WC gives CuAu-ordered GaAlN2 (space group P-4m2) a theoretical smallest direct gap of 2.774 eV.
rev-vdW-DF2+U predicts that Sr2Ti2Sb2OF2 (space group I4/mmm) ((001)-plane biaxial strain: +1.5%) has a density of states N(E) averaged over approximately E_F ± 0.2 eV of 0.391 states/eV per atom.
PBEsol gives BaTeSe (space group Fmmm) ((010)-plane biaxial strain: -0.5%) an average volume per atom of 33.9 Å³ per atom.
GW (G0W0@PBE) predicts that BaS2 (space group I4/mmm) has a theoretical smallest direct gap of 2.628 eV.